First-principles data

- K3BI6 in C2/m: HSE06 calculated energy gap 2.89 eV